Computed values

[DFT-PBEsol] caesium silver antimony chloride double perovskite, biaxially strained by +1.2% in the (111) plane: directionally averaged hole effective mass (harmonic mean) = 0.374 m₀, E_strained − E_unstrained = 0.889 meV/atom, direction-averaged in-plane stress σip (positive for tension) = 0.445 GPa
[PBEsol+SOC] ZrSiC2 (R3m), +0.75% uniaxial strain along [0001]: directionally averaged hole effective mass (harmonic mean) = 0.721 m₀
[DFT-PBEsol] trigonal Ga2AlN3 (No. 156), biaxially strained by +3% in the (0001) plane: directionally averaged hole effective mass (harmonic mean) = 0.451 m₀, G_Hill = 106.1 GPa, E_Hill = 259.4 GPa, C11 = 317.6 GPa, C12 = 75.68 GPa
[RPBE] CdInAlO4 (R3m): directionally averaged hole effective mass (harmonic mean) = 3.354 m₀